{"formula": "Mg5Rh2AgIn2", "sg": "P4/mbm", "xc": "DFT (r2SCAN)", "absorption of a small sphere in water (400 to 700 nm) [μm²/μm³]": 18, "absorption of a small sphere in water (700 to 1350 nm) [μm²/μm³]": 3.8}
{"formula": "PbAtBr2", "sg": "#12", "xc": "r2SCAN + SOC", "r2SCAN gap with the coupling [eV]": 1.07}
{"formula": "Cr8Fe2NiCuS16", "sg": "#160", "xc": "hybrid DFT (HSE06)", "theoretical band gap [eV]": 0.9}
{"formula": "ordered Mg0.5Hg0.5Te", "sg": "#122", "xc": "r2SCAN+rVV10", "electron mass (in the ab plane) [m_e]": 0.13, "electron mass (along c) [m_e]": 0.14}
{"formula": "GaNi6Y12", "sg": "#204", "xc": "DFT (r2SCAN)", "net magnetic moment [μB per atom]": 0.1}
{"formula": "UAcYO6", "sg": "#163", "xc": "DFT (r2SCAN)", "electrons per atom (filled shells, Y 4d)": 1.1, "band centre from the valence band top (filled shells, Y 4d) [eV]": -2.18, "electrons per atom (filled shells, Ac 6d)": 0.9, "band centre from the valence band top (filled shells, Ac 6d) [eV]": -2.27, "electrons per atom (filled shells, Ac 5f)": 0.4, "band centre from the valence band top (filled shells, Ac 5f) [eV]": -1.60}
{"formula": "IrNi3Si2", "sg": "#26", "xc": "DFT (r2SCAN)", "nearest neighbours (Ni–Si) [Å]": 2.19, "nearest neighbours (Ir–Si) [Å]": 2.42}
{"formula": "Pt2Pd8Ni", "sg": "#12", "xc": "DFT (r2SCAN)", "resistivity times mean free path along worst axis [×10⁻¹⁶ Ω m²]": 10.6, "spin polarisation of current [%]": 29}
{"formula": "Pt2NiSc2", "sg": "#71", "xc": "DFT (r2SCAN)", "interband ε2 (3 eV)": 13, "interband ε2 (5 eV)": 8.5}
{"formula": "Bi2CoTi6", "sg": "#189", "xc": "DFT (r2SCAN)", "electrons per atom (filled shells, Ti 3d)": 3.0, "band centre from the Fermi level (filled shells, Ti 3d) [eV]": -1.44, "electrons per atom (filled shells, Co 3d)": 7.8, "band centre from the Fermi level (filled shells, Co 3d) [eV]": -2.25, "electrons per atom (filled shells, Bi 6s)": 1.6, "band centre from the Fermi level (filled shells, Bi 6s) [eV]": -11.96}
{"formula": "PbMn(SO4)2", "sg": "P43212", "xc": "r2SCAN+U shifted to the HSE06 gap", "refractive index at long wavelengths": 1.76, "electronic permittivity": 3.09, "refractive index at 589 nm": 1.78, "birefringence at long wavelengths": 0.004, "birefringence at 589 nm": 0.004, "Abbe number": 50}
{"formula": "GaZn7Sr2", "sg": "#115", "xc": "DFT (r2SCAN)", "wavelength (dip in reflectance) [nm]": 400, "reflectance (dip in reflectance) [%]": 46}